DFT results

A lutetium substitutional on hafnium in monoclinic hafnia (charge +1, spin 1, about C1 symmetry, nucleus: O with 2 Hf at 2.14 to 2.17 Å and 1 Lu at 2.35 Å, with the most spin) was studied in DFT-HSE06 (remark: a lower, rearranged state exists), where its ¹⁷O principal hyperfine coupling constant (smallest in magnitude) equals 38.0 MHz, its principal component of A(¹⁷O) with the second-largest magnitude equals 38.3 MHz, its ¹⁷O principal hyperfine coupling constant (largest in magnitude) equals -142 MHz and its core-polarisation term of the isotropic ¹⁷O HFCC equals 50.9 MHz.